DFT results

Crystal & Case & Theory & Remark & Segregation energy from a substitutional site in bulk HfO2 (negative if bound) [eV] \\
\hline
(101) twin boundary in monoclinic HfO2 with Al substituted on a Hf site & substituting for Hf 3.4 Å from the boundary plane, charge -1, one solute atom per 0.82 nm² & r²SCAN & not checked against measurements; no finite-size charge correction & -0.35 \\